First-principles data

r2SCAN run on Ta2VW (space group Fm-3m) finished: V-projected spin moment magnitude from a calculation with spin-orbit coupling = 1.56 μ_B
r2SCAN+rVV10 run on monoclinic C3H4N2O2 (space group C2/c) finished: number of 2p electrons per nitrogen atom in filled states = 3.8, band center ε_2p − E_VBM of occupied N states = -5.21 eV
r2SCAN run on orthorhombic ZnCo2Zr2 (space group Immm) finished: number of 4d electrons per zirconium atom in filled states = 3.3, Zr 4d-band center vs. EF (occupied states) = -2.19 eV, number of 3d electrons per cobalt atom in filled states = 7.9, Co 3d-band center vs. EF (occupied states) = -2.16 eV, number of 3d electrons per zinc atom in filled states = 9.9, Zn 3d-band center vs. EF (occupied states) = -7.35 eV
r2SCAN run on LaY4Sc (space group C2/m) finished: absolute value of the nuclear quadrupole coupling constant of scandium = 7.15 MHz, highest pure quadrupole resonance frequency of scandium = 1.52 MHz
r2SCAN+U run on trigonal InFeF6 (space group P-31c) finished: principal component of the electric field gradient at the fluorine site = 11.3 ×10²¹ V/m², quadrupole asymmetry parameter for fluorine = 0.29
r2SCAN run on trigonal lithium hexafluorozirconate finished: absolute value of the nuclear quadrupole coupling constant of zirconium = 9.76 MHz, highest pure quadrupole resonance frequency of zirconium = 2.93 MHz, principal component of the electric field gradient at the fluorine site = 3.75 ×10²¹ V/m², quadrupole asymmetry parameter for fluorine = 0.54
r2SCAN run on Li2PaNpN4 (space group I-4m2) finished: electron eff. mass (ab plane) = 3.9 m0, conduction-band effective mass along c = 33 m0
r2SCAN run on rhombohedral Rh8ScY3 (space group R3m) finished: ε″ (interband, 3 eV) = 12, ε″ (interband, 5 eV) = 7.9
r2SCAN+rVV10 run on triclinic C40H24N6O8Zn2 (space group P-1) finished: average N Bader charge = -1.31 e, average H Bader charge = 0.10 e, average Zn Bader charge = 1.36 e, average C Bader charge = 0.32 e, average O Bader charge = -1.26 e
r2SCAN run on tetragonal BiPt2Y5 (space group I4/mcm) finished: incompressibility = 68 GPa
r2SCAN run on Sc2NiPdC (space group P4/mmm) finished: average Sc Bader charge = 1.66 e, average Ni Bader charge = -0.12 e, average Pd Bader charge = -1.52 e, average C Bader charge = -1.68 e
HSE06 run on orthorhombic Ga4SrO7 (space group Pmn2_1) finished: theoretical min. direct gap = 4.45 eV, theoretical electronic band gap Eg with SOC included = 4.45 eV
r2SCAN run on orthorhombic Sn4IrNiCa2 (space group Amm2), Mössbauer signal from 193Ir nuclei finished: isomer shift at Ir nuclei with respect to a metallic Ir absorber = -0.35 mm/s
r2SCAN run on CaNiGa6 (space group P4/mmm) finished: modulus of elasticity in shear = 37.3 GPa, Young's modulus = 96.8 GPa, Poisson's ratio = 0.30, ρ_calc = 6.09 g/cc, bulk modulus = 79.2 GPa, universal anisotropy index A^U = 0.16
r2SCAN run on monoclinic Y5As2O10Cl (space group C2/m) finished: ΔEf = -3.15 eV atom⁻¹
r2SCAN run on hexagonal Sn4V6YGe2 (space group P6/mmm) finished: L* (CIELAB colour) = 76, CIELAB a* = -1, CIELAB b* = 3, C* = 3